Calculated properties

NV⁻ in diamond with back Si+Si+Si at (+2, +2, 0)% strain, 2.4% ¹³C and 4.7% ²⁹Si; VASP (PBE) and PyCCE; ¹³C Fermi contact term at C1: 84.6 MHz; expected number of nuclear memories per defect: 0.731; Ramsey decay time: 1.28 µs; spin-echo coherence time: 0.437 ms
3C-SiC:NV⁻ (side Sn, back Sn, strain ε = (+2%, +1%, 0%), ¹³C = 2%, ²⁹Si = 2.5%); VASP (HSE06) and PyCCE; ¹³C Fermi contact term at C1: 112 MHz; expected number of nuclear memories per defect: 0.401; Ramsey decay time: 2.29 µs